## interstitial hydrogen in amorphous indium tungsten oxide (In:W = 14:1), 156-atom sample no. 4, Fermi level at the conduction band minimum, against ½H2
HSE06 (relaxed in HSE06) results
remark: a learned potential made the glass; not checked against measurements; includes a lasting rearrangement of the glass
minimum formation energy across sites in the -1 charge state (O–H configuration with two electrons trapped nearby): -0.18 eV